DFT results

compound  symmetry  case  theory  remark  result  lab value
BaSrPt8B2  #191  neutral Ba_i defect, 36-atom simulation cell, with respect to the elemental phases  PBEsol  doubtful: a label or description may not fit the structure that was computed  formation energy E_f 3.72 eV  -
VZn2Ga  #123  -  LDA  -  near-Fermi-level density of states (DOS, window half-width ≈ 0.4 eV) 0.438 states/eV per atom  -
La6AlBi  #123  -  optPBE-vdW  -  near-Fermi-level density of states (DOS, window half-width ≈ 0.4 eV) 1.297 states/eV per atom  -
MgScPtAu  F-43m  Cd substituting for Au, 1 in 16  r2SCAN  -  cell length a 6.549 Å; ⟨d⟩ from the doped site to its 8 NNs 2.890 Å; volume change per atom 0.305 %  -
CsF2  I4/mmm  (001) surface, 14.2 Å film  r²SCAN+SOC  -  CBM depth below vacuum 6.78 eV  -
Mo3PbO8  #71  -  HSE06  -  magnetization M 0.33 Bohr magnetons per atom  -
Ti2MoC3  #62  (001) slab, 4.6 Å thick film  PET-OMat-S (machine-learned potential)  -  surface energy 3.19 J m-2  -
chalcopyrite copper aluminium diselenide  -  Sn_Cu defect, on 1 of 10 sublattice sites  HSE06  -  calculated largest eigenvalue gap in the neighborhood of the Fermi level 1.927 eV; calculated energy of the lowest unoccupied state relative to the highest occupied state 0.000 eV  undoped CuAlSe2 (I-42d): band gap 2.6 eV
CaAg2C2O6  R-3  -  r2SCAN  -  cell length a 5.193 Å; c lattice constant 17.73 Å  -
PdGaAl  #107  (100) slab, 5.0 Å thick film  HSE06  doubtful: it includes the strain energy of another functional's geometry  surface energy 1.24 J m-2  -
wurtzite MnTe  P63mc  (11-20) surface, 8.9 Å film  HSE06  not the ground state  highest spin moment of any atom 4.557 μ_B  -
Nb5VCoRh  #25  -  PET-OMat-S (machine-learned potential)  -  G_VRH 87.63 GPa; Hill-averaged Young's modulus 228.4 GPa; highest Γ-point phonon frequency of the simulation cell 310.9 cm^-1; mixing energy relative to Nb6CoRh and V6CoRh in the Pm-3 structure 38.40 meV/atom; Poisson's ratio from the Hill-averaged bulk and shear moduli 0.303; longitudinal sound velocity vl (polycrystalline) 6.002 km s⁻¹  -